HSE06-D3(BJ) gives the band of the Si-O stretch of O bonded to Hf and Si (mixed with the Hf-O stretch of O bonded to Hf and Si; one mode per cell) at the reacting site before the step O-HfCl3* + H2O2 → O-HfCl2(OOH)* + HCl (earlier: HfCl4 binds at O-H and loses Cl as HCl) on α-cristobalite SiO<sub>2</sub>(101) with a single-silanol density of 4.9 nm⁻² (cell covering 1.6 square nanometres) (remark: not checked against measurements) an infrared band strength per cell for out-of-plane polarisation of 350 km/mol. PBEsol predicts that the band of the bend of OH bonded to Ga (one mode per cell) at the reacting site before the step O-SnMe3* + H2O → O-SnMe2(OH)* + CH4 (earlier: SnMe4 binds at O-H and loses Me as CH4) on amorphous InGaZnO4 with 6.9 OH per nm² (1.2 nm² cell) (remark: not checked against measurements; one small patch, and a learned potential made the glass) has an infrared band strength per cell for out-of-plane polarisation of 14 km/mol.